Calculated properties

The (0001) surface of YRhIn [P-62m] (ending in Rh2In3 over Y3Rh) was studied in r²SCAN, where its WF equals 4.13 eV.
Within r²SCAN, the (101) surface of BaAl2Ge2 [I4/mmm] (ending in Ge over Al) is found to have a WF of 4.23 eV.
a (100)-oriented CoNbPtRu surface [Pmmm] (terminated by CoRu over NbPt) was studied in r²SCAN, where its WF equals 4.35 eV.
Within r²SCAN, a (10-11)-oriented MgNZr2 surface [R-3m] (terminated by Mg over Zr) is found to have a WF of 3.70 eV.
Within r²SCAN, a (110)-oriented HTa surface [Cccm] (terminated by half a layer of Ta over TaH2) is found to have a WF of 4.40 eV.
Within r²SCAN, a (001)-oriented CNTi2 surface [P4/mmm] (terminated by TiC over TiN) is found to have a WF of 3.94 eV.
a (11-20)-oriented BNi6Si2 surface [P-62m] (terminated by Ni over 2 Ni) was studied in r²SCAN, where its WF equals 4.86 eV.
The (001) surface of TbPdGa2 [Cmcm] (ending in Ga over TbPd) was studied in r²SCAN, where its WF equals 4.01 eV.
Within r²SCAN, a (101)-oriented AgSrZn surface [Imm2] (terminated by Sr over Sr and 2 Ag) is found to have a WF of 2.62 eV.
a (110)-oriented InNi2Sc2 surface [P4/mbm] (terminated by Sc over Ni) was studied in r²SCAN, where its WF equals 3.20 eV.
a (21-30)-oriented FeTe2Zr6 surface [P-62m] (terminated by half a layer of Zr over Zr, Te, 2 Zr and Fe) was studied in r²SCAN, where its WF equals 3.27 eV.
The (111) surface of ScRu2Al [P4/mmm] (ending in ScRu2Al over ScRu2Al) was studied in r²SCAN, where its WF equals 4.34 eV.